Zn6S5Se (Pmm2, No. 25); r2SCAN; heat of formation -1.0 eV per atom